First-principles data

Calculations on a sheet of SnTiO3 with PBEsol yield an ionization energy of 5.38 eV.
With r2SCAN, we obtain for a nanosheet of CaCl2 an ionization energy of 8.57 eV.
With HSE06, we obtain for a nanosheet of ZrSn2S6 an ionization energy of 7.54 eV.
With MS2, we obtain for a nanosheet of Li4OI2 (+2.25% biaxial strain in its plane) an ionization energy of 6.05 eV.
With PBE, we obtain for a nanosheet of SnZrS4 (+0.5% biaxial strain in its plane) an ionization energy of 6.63 eV.
Calculations on a sheet of PbI2 with PBEsol yield an ionization energy of 6.32 eV.
Calculations on a nanosheet of GeGaSbTe4 (+2.4% biaxial strain in its plane) with PBE (remark: doubtful) yield an ionization energy of 5.14 eV.
Calculations on a nanosheet of Pb3GeSSe2Te with PBE (remark: doubtful) yield an ionization energy of 4.61 eV.
Calculations on a nanosheet of VSe2 (on the lattice of NbSe2) with PBEsol yield an ionization energy of 5.59 eV.
With PBE, we obtain for a sheet of SnSSe (remark: doubtful) an ionization energy of 6.03 eV.
Calculations on a nanosheet of PbSe (+1.2% biaxial strain in its plane) with PBEsol yield an ionization energy of 4.55 eV.
With HSE06, we obtain for a sheet of GeSSe (+1.6% biaxial strain in its plane) (remark: doubtful) an ionization energy of 6.24 eV.
With PBE, we obtain for a nanosheet of AsSbSTe2 (+1% biaxial strain in its plane) an ionization energy of 5.04 eV.
With PBEsol, we obtain for a nanosheet of Sb2Se2Te (+1.5% biaxial strain in its plane) (remark: doubtful) an ionization energy of 5.54 eV.
With WC, we obtain for a sheet of BiSbSe3 an ionization energy of 5.67 eV.
With PBEsol, we obtain for a nanosheet of BiSbTe3 an ionization energy of 5.19 eV.
With PBEsol, we obtain for a nanosheet of SnHfS4 (+4.5% uniaxial strain along a shortest lattice vector, other dimensions held) an ionization energy of 6.67 eV.
Calculations on a nanosheet of GeInSbSe4 with rev-vdW-DF2 yield an ionization energy of 5.66 eV.
With HSE06@PBE, we obtain for a nanosheet of ordered Hf0.5Zr0.5PBr (on the lattice of HfZrP2Cl2) (remark: doubtful) an ionization energy of 6.87 eV.
Calculations on a sheet of In3GaSe4 with PBEsol (remark: doubtful) yield an ionization energy of 6.02 eV.
With revPBE, we obtain for a nanosheet of Ba3ICl5 (remark: doubtful) an ionization energy of 7.02 eV.
Calculations on a sheet of Mg2SnBr6 (+0.8% biaxial strain in its plane) with HSE03 yield an ionization energy of 6.72 eV.
Calculations on a sheet of GeSb2Te4 with PBE yield an ionization energy of 4.97 eV.
With LDA, we obtain for a nanosheet of Al6Se5S (+1% biaxial strain in its plane) an ionization energy of 5.96 eV.
With AM05, we obtain for a sheet of ZrSn3S7Se an ionization energy of 6.41 eV.
With LDA, we obtain for a nanosheet of SnMgS2 (+2% uniaxial strain along a shortest lattice vector) (remark: doubtful) an ionization energy of 6.16 eV.
With PBE, we obtain for a sheet of In2GaTe3 an ionization energy of 5.37 eV.
Calculations on a nanosheet of ordered W0.5Mo0.5S2 (+1.5% uniaxial strain along a shortest lattice vector) with PBEsol yield an ionization energy of 5.89 eV.
Calculations on a nanosheet of ordered AlSe0.75S0.25 with r2SCAN yield an ionization energy of 6.10 eV.
Calculations on a sheet of SnGeSe2 (+0.8% uniaxial strain in its plane, at right angles to a shortest lattice vector) with PBEsol (remark: doubtful: the k-points may have missed a band edge, or a crossing of bands) yield an ionization energy of 4.21 eV.
Calculations on a nanosheet of MoS2 with PBE yield an ionization energy of 5.85 eV.
Calculations on a nanosheet of ordered Zr0.5Ti0.5SSe with HSE06 (remark: doubtful: the step to a band edge, which was taken from another method's bands, may not hold here) yield an ionization energy of 5.87 eV.